Simulation summary

When the thallium chloride TlCl3 (Pnnm, No. 58) is calculated with r2SCAN+rVV10, the density ρ is 4.91 g/cc, the energy above the convex hull of competing phases is 25 meV per atom and the cohesive energy E_c is 2.49 eV atom⁻¹. When TlCl3 (C2/m) is measured, the density is 4.7 g/cm³ (298 K) and the cohesive energy is 2.23 eV per atom (heats of formation).